monoclinic AlB2N3 in Cm, monoclinic by MS2 -> effective mass of electrons 1.37 m_e
rhombohedral ordered NaTa0.5Nb0.5O3 in R3, rhombohedral by LDA -> effective mass of electrons 2.66 m_e
LiCl in I4/mmm by LDA (VWN) -> effective mass of electrons 0.52 m_e
orthorhombic ordered AlP0.5As0.25Sb0.25 in Pmm2, orthorhombic, (010)-plane biaxial strain: -1% by PBEsol -> effective mass of electrons 0.26 m_e
tetragonal LiBiO2 in P4mm, tetragonal by LDA -> effective mass of electrons 0.65 m_e
Zn2SSe in P3m1, +1.6% biaxial strain in the (0001) plane by r2SCAN -> effective mass of electrons 0.16 m_e
InAlO3 in Cm by revPBE+D3 -> effective mass of electrons 0.25 m_e
monoclinic ordered GeS0.5Te0.5 in Pm, monoclinic by PBE -> effective mass of electrons 0.23 m_e
cubic BaTiO3 in Pm-3m, +3% biaxial strain in the (001) plane by PBE -> effective mass of electrons 0.65 m_e; vs expt.: BaTiO3 (P4mm): electron mass = 6.5 m_e (n-type)
monoclinic ordered Sn0.5Si0.5O2 in P2, monoclinic by PBE -> effective mass of electrons 0.53 m_e
trigonal B2AlP2As in P3m1, trigonal by PBE (remark: doubtful) -> effective mass of electrons 0.38 m_e
trigonal ordered Ga0.375Al0.625As in P3m1, trigonal, (11-20)-plane biaxial strain: +1.2% by LDA -> effective mass of electrons 0.09 m_e
cubic CsAgMoS4 in F-43m, cubic by r2SCAN -> effective mass of electrons 1.46 m_e
orthorhombic SnZrGe2O8 in Pmm2, orthorhombic by PBE+D3(BJ) -> effective mass of electrons 0.23 m_e
tetragonal PbTi2GeO6 in P4mm, tetragonal by LDA -> effective mass of electrons 0.96 m_e
tetragonal ordered Na0.5Li0.5H in P4/mmm, tetragonal, (001)-plane biaxial strain: +2%, cell clamped out of plane by PBE -> effective mass of electrons 0.47 m_e
rhombohedral ordered Sc0.5Al0.5N in R-3m, rhombohedral by LDA -> effective mass of electrons 0.32 m_e
monoclinic ordered Ga1.5Al0.5O3 in Cm, monoclinic, applied [100]–[010] shear of +3% by rSCAN -> effective mass of electrons 0.28 m_e
wurtzite ZnO by PBE -> effective mass of electrons 0.15 m_e; vs expt.: electron mass = 0.24 m_e (298 K)
tetragonal AlNbO4 in P-4m2, tetragonal by vdW-DF2 (remark: doubtful) -> effective mass of electrons 0.72 m_e
In3Ga5Se6S2 in P3m1 by rev-vdW-DF2 -> effective mass of electrons 0.10 m_e
ordered Sn3Mg0.5Zn0.5O4, ultrathin sheet, biaxial in-plane strain ε = +1% by r2SCAN -> effective mass of electrons 0.71 m_e
orthorhombic Ba2SrTi3O9 in Amm2, orthorhombic, (001)-plane biaxial strain: +1.6%, cell clamped out of plane by PBEsol -> effective mass of electrons 0.72 m_e
monoclinic ordered YTa0.5Nb0.5O4 in C2, monoclinic by PBEsol (remark: doubtful) -> effective mass of electrons 3.23 m_e
MgCdZnO3 in P3m1, +2% biaxial strain in the (11-20) plane, other dimensions held by PBEsol -> effective mass of electrons 0.18 m_e
tetragonal SnCdO2 in P4mm, tetragonal by LDA -> effective mass of electrons 0.36 m_e
hexagonal ordered GaSe0.5S0.5 in P63mc, hexagonal, under uniaxial strain of -1% in the [1-100] direction by PBE+D3(BJ) (remark: doubtful) -> effective mass of electrons 0.42 m_e
trigonal GeBi2Sb2Te7 in P3m1, trigonal by LDA (remark: doubtful: the gap is so narrow that the bands may be inverted) -> effective mass of electrons 0.10 m_e
maricite NaMnPO4 by r2SCAN (remark: not the ground state) -> effective mass of electrons 0.46 m_e
W2MoO9 in Cmmm by PBEsol (remark: doubtful: the gap is so narrow that the bands may be inverted) -> effective mass of electrons 0.22 m_e
GaScCl6 in R3 by revPBE -> effective mass of electrons 1.73 m_e
rhombohedral ordered AlAs0.5Sb0.5 in R3m, rhombohedral, (0001)-plane biaxial strain: +1.6% by PBE (remark: doubtful: the gap is so narrow that the bands may be inverted) -> effective mass of electrons 0.07 m_e